Simulation summary

According to PBEsol ΔSCF on r2SCAN geometries, As replacing Al in sapphire (alumina) (charge +2, atom: Al with 6 O at 1.81 to 2.06 Å, 2.7 Å from the defect) (remark: such values missed their lab check, which had only other elements) has a ΔBE(Al 2p) vs. defect-free bulk of 1.07 eV.